bare RuAl(110), surface Ru atom (bonded to 6 Al and 4 Ru, and to F of the adsorbate; level with the adsorbate-free surface's top heavy atom; one of 2 alike) beside reacted SF6 (split into F3S (on Ru), 2 × F (on Al and Ru) and F (on Al)), coverage 1.00 per nm²
functional: r2SCAN ΔSCF on r2SCAN+rVV10 geometries
remark: its lab check passed, but had no case like this; other products may be lower
core-level Ru 3d5/2 binding-energy shift (relative to the substrate's own line): -0.10 eV
initial-state part of the Ru 3d5/2 shift (relative to the substrate's own line): 0.05 eV
final-state (screening) part of the Ru 3d5/2 shift (relative to the substrate's own line): -0.15 eV